First-principles data

crystal  symmetry  system  theory  lowest optical phonon frequency at Γ (imaginary shown as negative) [cm^-1]
SrBr2 (strontium bromide)  Fm-3m  on the lattice of BaBr2  DFT-HSE06  63.76